Simulation summary

According to vdW-DF-cx, Sb1 Se4 Te1 (space group P2/m) has a formation energy from the elements of -0.09 eV/atom.